First-principles data

1. melt-quenched amorphous InGaZnO4 (quench rate 270 K/ps), O atom (bonded to 2 Ga and 1 Zn at 1.83 to 1.92 Å), quenched structure 8, no defects: LAK on r2SCAN geometries (remark: such values missed their lab check; a learned potential made the glass) ¹⁷O NMR quadrupolar coupling parameter C_Q 4.27 MHz